First-principles data

We ran r2SCAN (VASP, on a learned potential's structure, cutoff ev: 450, mesh ang: 32, semicore: True) on a Σ13(510) Mo grain boundary with O at interstitial site 1 and O substituted at the loose site and found that its grain boundary segregation energy per defect is -2.04 eV and its GB energy is -0.62 J/m^2.

When the Ru grain boundary on (21-30) with interstitial hole 2 occupied by C is calculated with r2SCAN, the grain boundary segregation energy per defect is -1.42 eV, the GB energy is 1.12 J/m^2, the GB expansion e_GB is 0.437 Å and the resistance-area product is 0.699 fΩ m².

When the Cu Σ11(113) grain boundary with S substituted at the tight site is calculated with r2SCAN (our DFT code, on a learned potential's structure, mesh ang: 32), the grain boundary segregation energy per defect is -0.25 eV.

When the Σ27(552) boundary of Mo co-doped with C (interstitial site 2) and S (small-volume substitutional site) is calculated with r2SCAN, the grain boundary segregation energy per defect is -2.43 eV, the GB energy is 0.14 J/m^2, the GB expansion e_GB is 0.688 Å and the resistance-area product is 1.084 fΩ m².

When the Σ11(113) molybdenum grain boundary co-doped with oxygen and sulfur at interstitial positions 1 and 3 respectively and with the host atom removed from its largest-volume site is calculated with PET-MAD (a learned potential), the grain boundary segregation energy per defect is -1.37 eV and the GB expansion e_GB is 1.32 Å.

When a Σ = 19 (116) tungsten grain boundary with a substitutional chlorine solute on the expanded site is calculated with r2SCAN, the grain boundary segregation energy per defect is -3.31 eV and the GB expansion e_GB is 0.985 Å.

When a (10-11) ruthenium grain boundary decorated with nitrogen in interstice 2 and carbon in interstice 3 is calculated with LDA (VASP, on a learned potential's structure, mesh ang: 32), the grain boundary segregation energy per defect is -0.59 eV and the GB energy is -0.82 J/m^2.

When the Σ9(114) tungsten grain boundary containing an interstitial carbon impurity at position 1 is calculated with r2SCAN, the grain boundary segregation energy per defect is -2.97 eV, the GB energy is 0.38 J/m^2 and the GB expansion e_GB is 0.417 Å.

When the copper Σ5(210) boundary with an interstitial oxygen impurity at site #1 is calculated with r2SCAN (VASP, on a learned potential's structure, cutoff ev: 450, mesh ang: 32), the grain boundary segregation energy per defect is -1.04 eV.

We ran r2SCAN (our DFT code, mesh ang: 32) on a Σ = 5 (100) twist boundary in cobalt with fluorine occupying interstice 3, carbon replacing the host atom at the most open site and boron replacing that at the most compressed site and found that its grain boundary segregation energy per defect is -1.23 eV.

We ran r2SCAN (VASP, on a learned potential's structure, cutoff ev: 450, mesh ang: 32) on a Σ13(510) grain boundary in Cu, second form, with its roomy atom taken out and its tight atom taken out and found that its grain boundary segregation energy per defect is -1.07 eV and its GB energy is 1.168 J/m^2.

We ran HSE06 (our DFT code, on a learned potential's structure, coarse mesh) on the second variant of the Cu Σ5(210) GB with interstitial C at site 2 and substitutional O at the large-volume site and found that its grain boundary segregation energy per defect is -0.9 eV and its GB energy is -0.0400 J/m^2.

We ran r2SCAN (VASP, on a learned potential's structure, cutoff ev: 450, mesh ang: 32, semicore: True) on a Σ19(331) grain boundary in Rh with S in hole 1 and N for its roomy atom and found that its grain boundary segregation energy per defect is -0.97 eV.

When Ru (10-12) GB (2× cell) with C_i (site 3) + B_Ru (loose site) is calculated with r2SCAN, the grain boundary segregation energy per defect is -0.42 eV, the GB energy is 0.61 J/m^2 and the GB expansion e_GB is 0.571 Å.

We ran r2SCAN (our DFT code, on a learned potential's structure, coarse mesh) on W Σ3(112) with H_i at GB site 1 and Si_W at the roomy GB site and found that its grain boundary segregation energy per defect is -0.31 eV and its GB energy is -0.0200 J/m^2.

We ran r2SCAN (our DFT code, on a learned potential's structure, grain ang: 16, mesh ang: 40, relaxed ang: 10) on a Σ3(112) grain boundary in W with Si for its tight atom and found that its grain boundary segregation energy per defect is -0.4 eV and its GB energy is 0.33 J/m^2.

When the Ru grain boundary on (11-22) with interstitial hole 2 occupied by O is calculated with r2SCAN (VASP, on a learned potential's structure, cutoff ev: 450, mesh ang: 32, semicore: True), the grain boundary segregation energy per defect is -0.16 eV.

We ran r2SCAN (VASP, on a learned potential's structure, coarse mesh) on the sulfur-substituted Σ5(210) grain boundary in iridium (roomy site) and found that its grain boundary segregation energy per defect is -2.33 eV.

When a (11-22) ruthenium grain boundary decorated with carbon in interstice 1 and oxygen in interstice 3 is calculated with r2SCAN (our DFT code, on a learned potential's structure, cutoff ev: 650, mesh ang: 32), the grain boundary segregation energy per defect is -0.71 eV and the GB energy is -0.16 J/m^2.

When a Σ13(510) grain boundary in Mo with S for its roomy atom is calculated with r2SCAN, the grain boundary segregation energy per defect is -1.01 eV and the GB expansion e_GB is 1.09 Å.

We ran r2SCAN (our DFT code, on a learned potential's structure, grain ang: 14, mesh ang: 32, relaxed ang: 10) on a Σ = 7 (123) CSL boundary in molybdenum with its crowded site vacant in a 2-fold cell and found that its grain boundary segregation energy per defect is -1.69 eV and its GB energy is 2.672 J/m^2.

When a Σ5(310) Cu grain boundary with S at interstitial site 1 and O at the loose substitutional site is calculated with PET-MAD (a learned potential), the grain boundary segregation energy per defect is -0.8 eV, the GB energy is -0.33 J/m^2 and the GB expansion e_GB is 1.44 Å.

When the iridium Σ5(310) boundary with an interstitial phosphorus impurity at site #1 is calculated with r2SCAN (our DFT code, on a learned potential's structure, mesh ang: 32), the grain boundary segregation energy per defect is -2.71 eV.

We ran r2SCAN on the copper Σ5(210) boundary with an interstitial fluorine impurity at site #2 and found that its grain boundary segregation energy per defect is -1.05 eV, its GB energy is -0.16 J/m^2, its GB expansion e_GB is 1.15 Å and its resistance-area product is 1.479 fΩ m².